compound; symmetry; system; theory; remark; result
Nb3ReSe8; Cm; -; mBEEF; -; "near-Fermi-level density of states (DOS, window half-width ≈ 0.4 eV) 0.421 states/eV per atom; largest local magnetic moment (spin contribution) 0.000 Bohr magnetons"
Rb2NbSeCl5; I4mm; neutral Nb vacancy, 36-atom cell, from the pure elements; HSE; doubtful: it includes the strain energy of another functional's geometry; formation energy E_f 5.64 eV
AgBaSSe2Y; Cmcm; Bi on the Se site, 1 of 12 replaced; r²SCAN; -; "total spin moment ms of the cell 1 Bohr magnetons; largest local magnetic moment (spin contribution) 0.273 Bohr magnetons"
FePt2Ni6; C2/m; (100) surface, 7.7 Å film; DFT-LDA; -; "near-Fermi-level density of states (DOS, window half-width ≈ 0.2 eV) 1.502 states/eV per atom; spin polarization around the Fermi energy -63.20 %; largest local magnetic moment (spin contribution) 2.732 Bohr magnetons"
Hg2MgSeTe2(010); Cm; film thickness 6.8 Å; GGA-PBEsol; -; theoretical Eg (direct) 1.289 eV
Al2Ir3Mn(10-10); P-3m1; film thickness 7.3 Å; HSE; doubtful: it includes the strain energy of another functional's geometry; E_surf 2.88 J m⁻²
BaTeSe; Imm2; neutral Se vacancy (next to 2 Te), 36-atom cell; r²SCAN; -; near-Fermi-level density of states (DOS, window half-width ≈ 0.4 eV) 0.150 states/eV per atom
ZrSn2S2Se4; C2/m; sheet, 1 layer; r²SCAN+D3(BJ); -; electron affinity 5.58 eV
In3Mg3Pt2Rh; P31m; neutral In antisite on the Pt site, 54-atom simulation cell; rev-vdW-DF2; -; near-Fermi-level density of states (DOS, window half-width ≈ 0.4 eV) 0.404 states/eV per atom
N6Ta3TiW2; P3m1; -; SCAN; doubtful: it includes the strain energy of another functional's geometry; E_f -0.94 eV per atom
AuMg3Pd2Y3(10-10); P-62m; film thickness 6.4 Å; mBEEF; -; near-Fermi-level density of states (DOS, window half-width ≈ 0.2 eV) 0.828 states/eV per atom
Ca2Pt3Si4Ta; P-4m2; -; vdW-DF-cx; -; near-Fermi-level density of states (DOS, window half-width ≈ 0.4 eV) 0.410 states/eV per atom
Ga3Mg2Pd2; -; (001)-oriented film, thickness t ≈ 12 Å (ordered-cell indices), Al substitution at the outermost Ga sites; GGA-PBEsol; -; work function φ 3.84 eV
AuS3ThTl; Cmcm; -; PBE0; -; theoretical VBM–CBM gap 2.94 eV
Be2CdSTe3Zn; C2; -; r²SCAN; -; E_f -0.55 eV per atom
Ag2BaS2SiTe2(100); C2; film thickness 17.8 Å; PET-OMat-S (machine-learned potential); doubtful: the cells may differ in a second way, such as a distortion that only some of them made, so their differences needn't come from the stated change; E_surf 0.12 J m⁻²